| Crystal | Case | Method | Remark | Energy of the heaped or upright form less the flat-lying form [eV] |
|---|---|---|---|---|
| a 3-atom Zn cluster on bare cubic TaN(100), distorted | unreacted with the surface | PBEsol | the same calculation in r2SCAN+rVV10 missed its lab check; a soft, vacancy-free slab, unlike the real crystal | 0.63 |